Task: estimate the r2SCAN meta-GGA result for Al₂PSb [I4̄2d, #122] (-0.8% uniaxial strain along [100]) (remark: doubtful).
Answer: electron effective mass m* 0.38 m_e

Q: What does mBEEF give for Ge₅SSe₃Te [I4mm, #107]?
A: The electron effective mass m* is 0.22 m_e.

Task: estimate the AK13 result for magnesium vanadium oxide (Mg₂V₂O₇) [C2/m, #12] (remark: doubtful).
Answer: electron effective mass m* 2.59 m_e

As measured, GaP (F-43m) has an electron mass of 0.25 m_e (n-type, cyclotron mass, B along [100], pulsed-field cyclotron resonance).
Q: What does HSE06 hybrid DFT give for wurtzite GaP [P63mc] (at 6 GPa)?
A: The electron effective mass m* is 0.30 m_e.

Task: estimate the r2SCAN meta-GGA result for LiAgScAlSe4 [Ama2].
Answer: electron effective mass m* 0.34 m_e

Q: What does HSEsol give for C₃H₆N₈ [P1̄, #2] (at 0.5 GPa)?
A: The electron effective mass m* is 3.62 m_e.

Q: What does DFT-LDA give for CsCl-type CsBr [Pm-3m] (-2.4% biaxial strain in the (110) plane, other dimensions held)?
A: The electron effective mass m* is 0.48 m_e.

Task: estimate the DFT-LDA result for calcium indium oxide (CaIn₂O₄) [Fd3̄m, #227].
Answer: electron effective mass m* 0.31 m_e

Task: estimate the vdW-DF-C09 result for C₂H₁₂Ga₂N₂ [P2₁/c, #14] (at 4 GPa).
Answer: electron effective mass m* 1.40 m_e

Task: estimate the MGGAC result for rubidium tungsten oxide (Rb₄WO₅) [I4, #79].
Answer: electron effective mass m* 0.65 m_e

In the lab, unstrained ZnO (P63mc) shows an electron mass of 0.27 m_e (mean value).
Task: estimate the DFT (PBEsol) result for zinc oxide (ZnO) (+0.75% shear strain between [11-20] and [1-100]).
Answer: electron effective mass m* 0.14 m_e

Task: estimate the HSE06 hybrid DFT result for InAl2As2Sb [Cm].
Answer: electron effective mass m* 0.10 m_e

Q: What does r2SCAN meta-GGA give for K4CdAsP [R3m]?
A: The electron effective mass m* is 0.27 m_e.

Q: What does r2SCAN+D3(BJ) give for C₄H₅N₃O₂ [P1, #1] (-2% uniaxial strain along [010]) (remark: doubtful: it relaxed to a cell whose proportions differ from the given one's by over 8%)?
A: The electron effective mass m* is 2.54 m_e.

Task: estimate the HLE16 result for copper niobium oxide (CuNbO₃) [P2₁/c, #14].
Answer: electron effective mass m* 1.80 m_e

Task: estimate the TASK result for ScOF [Pmmn] (remark: doubtful).
Answer: electron effective mass m* 1.95 m_e